First-principles data

GeSeS in Pmmn, 4 + 4 superlattice | GW (G0W0@HSE06) | strong-absorption onset (α = 10 μm⁻¹): 4.115 eV | reflectance at 589 nm: 20.38 % | optical constant n at 589 nm: 2.644 | optical constant k at λ = 589 nm: 0.056 | optical constant n at 193 nm: 3.082 | optical constant k at λ = 193 nm: 1.972
ZrCeS$_4$ in #123, 1:1 superlattice | DFT (r2SCAN) | strong-absorption onset (α = 10 μm⁻¹): 1.376 eV | reflectance at 589 nm: 42.67 % | optical constant n at 589 nm: 3.361 | optical constant k at λ = 589 nm: 2.106 | optical constant n at 193 nm: 1.970 | optical constant k at λ = 193 nm: 1.491
ordered Hf$_{0.5}$Ti$_{0.5}$GeO$_4$ in #13, 2:2 superlattice | hybrid DFT (HSE06) | strong-absorption onset (α = 10 μm⁻¹): 4.387 eV | reflectance at 589 nm: 13.64 % | optical constant n at 589 nm: 2.171 | optical constant k at λ = 589 nm: 0.000 | optical constant n at 193 nm: 2.524 | optical constant k at λ = 193 nm: 0.743
ordered Sc$_{0.25}$Ga$_{0.25}$In$_{0.25}$Al$_{0.25}$N in #1, 2:2 superlattice | hybrid DFT (HSE06) (remark: doubtful: the cells may differ in a second way, such as a distortion that only some of them made, so their differences needn't come from the stated change) | strong-absorption onset (α = 10 μm⁻¹): 4.337 eV
tausonite (TiSrO$_3$) | DD-r2SCANH | strong-absorption onset (α = 10 μm⁻¹): 4.275 eV | reflectance at 589 nm: 15.02 % | optical constant n at 589 nm: 2.265 | optical constant k at λ = 589 nm: 0.000 | optical constant n at 193 nm: 2.007 | optical constant k at λ = 193 nm: 1.555; vs measured: refractive index 2.2907 (at 1400 nm)
ordered Mg$_{0.75}$Zn$_{0.25}$Se$_{0.5}$S$_{0.5}$ in #6, 2:2 superlattice | vdW-DF2 | strong-absorption onset (α = 10 μm⁻¹): 3.201 eV | reflectance at 589 nm: 19.72 % | optical constant n at 589 nm: 2.596 | optical constant k at λ = 589 nm: 0.054 | optical constant n at 193 nm: 2.010 | optical constant k at λ = 193 nm: 1.461
ordered MgSn$_{0.5}$Ge$_{0.5}$O$_3$ in #12, 1:1 superlattice | evGW0@r2SCAN | strong-absorption onset (α = 10 μm⁻¹): 5.997 eV | reflectance at 589 nm: 8.588 % | optical constant n at 589 nm: 1.829 | optical constant k at λ = 589 nm: 0.000 | optical constant n at 193 nm: 2.097 | optical constant k at λ = 193 nm: 0.213
AlSb in #136 | PBEsol+D3(BJ) | strong-absorption onset (α = 10 μm⁻¹): 2.143 eV | reflectance at 589 nm: 41.23 % | optical constant n at 589 nm: 4.552 | optical constant k at λ = 589 nm: 0.396 | optical constant n at 193 nm: 0.712 | optical constant k at λ = 193 nm: 2.212; vs measured: AlSb (F-43m): refractive index 3.4 (approximate)
ZnSiO$_3$ in #161 | mTASK | strong-absorption onset (α = 10 μm⁻¹): 7.376 eV | reflectance at 589 nm: 7.588 % | optical constant n at 589 nm: 1.760 | optical constant k at λ = 589 nm: 0.000 | optical constant n at 193 nm: 1.985 | optical constant k at λ = 193 nm: 0.019; vs measured: ZnSiO3 (amorphous): refractive index 1.65 (at 589 nm)
ordered Zn$_{0.5}$Cd$_{0.5}$S$_{0.5}$Se$_{0.25}$Te$_{0.25}$ in #81, 2:2 superlattice | DFT (r2SCAN) | strong-absorption onset (α = 10 μm⁻¹): 3.061 eV | reflectance at 589 nm: 21.02 % | optical constant n at 589 nm: 2.686 | optical constant k at λ = 589 nm: 0.133 | optical constant n at 193 nm: 2.046 | optical constant k at λ = 193 nm: 1.941
ordered ZnS$_{0.5}$Se$_{0.25}$Te$_{0.25}$ in #82 | DD-RSH-CAM | strong-absorption onset (α = 10 μm⁻¹): 4.064 eV | reflectance at 589 nm: 18.95 % | optical constant n at 589 nm: 2.542 | optical constant k at λ = 589 nm: 0.000 | optical constant n at 193 nm: 3.167 | optical constant k at λ = 193 nm: 1.988
antifluorite Mg$_2$C | B3LYP | strong-absorption onset (α = 10 μm⁻¹): 3.529 eV | reflectance at 589 nm: 22.13 % | optical constant n at 589 nm: 2.777 | optical constant k at λ = 589 nm: 0.000 | optical constant n at 193 nm: 1.686 | optical constant k at λ = 193 nm: 1.512
AgLaO$_3$ in #40 | PBEsol0 | strong-absorption onset (α = 10 μm⁻¹): 3.729 eV | reflectance at 589 nm: 16.48 % | optical constant n at 589 nm: 2.366 | optical constant k at λ = 589 nm: 0.000 | optical constant n at 193 nm: 1.462 | optical constant k at λ = 193 nm: 1.053
ZrSnS4 in C2/m | r2SCAN+rVV10 | strong-absorption onset (α = 10 μm⁻¹): 1.895 eV | reflectance at 589 nm: 33.21 % | optical constant n at 589 nm: 3.492 | optical constant k at λ = 589 nm: 0.856 | optical constant n at 193 nm: 2.445 | optical constant k at λ = 193 nm: 2.309
HfZr$_2$GeO$_8$ in #2, 2:2 superlattice | hybrid DFT (HSE06) | strong-absorption onset (α = 10 μm⁻¹): 6.078 eV | reflectance at 589 nm: 12.36 % | optical constant n at 589 nm: 2.085 | optical constant k at λ = 589 nm: 0.000 | optical constant n at 193 nm: 2.710 | optical constant k at λ = 193 nm: 0.332
ScKO$_2$ in #194 | DFT (PBEsol) | strong-absorption onset (α = 10 μm⁻¹): 4.389 eV | reflectance at 589 nm: 12.71 % | optical constant n at 589 nm: 2.108 | optical constant k at λ = 589 nm: 0.000 | optical constant n at 193 nm: 2.119 | optical constant k at λ = 193 nm: 0.606
SnTiO$_4$ in #13, 1:1 superlattice | hybrid DFT (HSE06) | strong-absorption onset (α = 10 μm⁻¹): 4.780 eV | reflectance at 589 nm: 14.10 % | optical constant n at 589 nm: 2.202 | optical constant k at λ = 589 nm: 0.000 | optical constant n at 193 nm: 2.195 | optical constant k at λ = 193 nm: 1.049
NaCl-type MgTe | r2SCAN-L | strong-absorption onset (α = 10 μm⁻¹): 2.827 eV | reflectance at 589 nm: 27.55 % | optical constant n at 589 nm: 3.209 | optical constant k at λ = 589 nm: 0.000 | optical constant n at 193 nm: 1.492 | optical constant k at λ = 193 nm: 2.718
Al$_2$YLaO$_6$ in #123, 1:1 superlattice | DSH (remark: doubtful: the result may have an error that comes from the set-up or the analysis) | strong-absorption onset (α = 10 μm⁻¹): 7.044 eV | optical constant n at 193 nm: 2.365 | optical constant k at λ = 193 nm: 0.004
Hg$_2$CuBSe$_2$S$_2$ in #81, 2:2 superlattice | DFT (r2SCAN) | strong-absorption onset (α = 10 μm⁻¹): 1.511 eV | reflectance at 589 nm: 34.60 % | optical constant n at 589 nm: 3.480 | optical constant k at λ = 589 nm: 1.102 | optical constant n at 193 nm: 1.982 | optical constant k at λ = 193 nm: 1.631
ZnMnSr$_2$O$_2$Se$_2$ in #156 | hybrid DFT (HSE06) (remark: doubtful: the result may have an error that comes from the set-up or the analysis) | strong-absorption onset (α = 10 μm⁻¹): 4.439 eV
Ba$_2$CPNIBr in #8, 1:1 superlattice | TASK | strong-absorption onset (α = 10 μm⁻¹): 4.003 eV | reflectance at 589 nm: 9.738 % | optical constant n at 589 nm: 1.907 | optical constant k at λ = 589 nm: 0.000 | optical constant n at 193 nm: 1.804 | optical constant k at λ = 193 nm: 0.644
YS$_2$ in #71 | hybrid DFT (HSE06) | strong-absorption onset (α = 10 μm⁻¹): 3.870 eV | reflectance at 589 nm: 19.90 % | optical constant n at 589 nm: 2.610 | optical constant k at λ = 589 nm: 0.000 | optical constant n at 193 nm: 2.309 | optical constant k at λ = 193 nm: 1.952
SrPbH2O2ClBr in P3m1, 2 + 2 superlattice | DD-RSH-CAM | strong-absorption onset (α = 10 μm⁻¹): 5.899 eV | reflectance at 589 nm: 8.483 % | optical constant n at 589 nm: 1.822 | optical constant k at λ = 589 nm: 0.000 | optical constant n at 193 nm: 2.616 | optical constant k at λ = 193 nm: 0.897